formula, system, theory, remark, differential permittivity along b averaged over fields from −1 to +1 MV/cm, "induced polarisation along the b axis at 1 MV/cm, in the stiffer sense [μC/cm2]", stored energy density U under an electric field of 1 MV/cm in the less polarizable sense along b [J/cm³], P(1 MV/cm) − P(0) along the softer sense of b [μC/cm2], charged energy density for a b-axis field of 1 MV/cm with the dielectrically softer polarity [J/cm³]
anatase TiO2 with 2 Sc for Ti and 1 O vacancy in 8 formula units, "lowest arrangement found, stress-free, space group P1, the ideal anatase cell's axes a ≤ b, single domain at 0 K and fixed strain", DFT (LDA), the same calculation in r2SCAN+rVV10 missed its lab check; the anatase cell is probably only metastable; the anatase cell is partly reconstructed, 20.8, 1.74, 0.87, 1.76, 0.88